{"formula": "Ba2CoReO6", "sg": "Fm-3m", "case": "Tc substituting for Re, 1 in 4", "xc": "hybrid DFT (HSE06)", "remark": "not the ground state", "theoretical widest gap near the Fermi level [eV]": 0.657, "theoretical gap between filled and empty levels [eV]": 0.657, "net spin moment of the cell [μB]": 8, "largest spin moment on one atom [μB]": 2.700}
{"formula": "Sc4Y3N7", "sg": "R-3m", "case": "point defect Zr_Y (site 1 of 2), 1-in-9 replacement", "xc": "hybrid DFT (HSE06)", "theoretical widest gap near the Fermi level [eV]": 0.814, "theoretical gap between filled and empty levels [eV]": 0.000}